Q: What does DFT-PBEsol give for Ag$_5$Cd$_3$ (Pm)?
A: The mean distance from the Cd site to its 12 nearest neighbours is 2.953 Å.